Sn₃Pb₃Te₂Se₄ in Cm; DFT (PBEsol); mean separation ⟨d⟩ between tellurium and its 6 closest neighbors 3.123 Å; mean separation ⟨d⟩ between selenium and its 6 closest neighbors 3.056 Å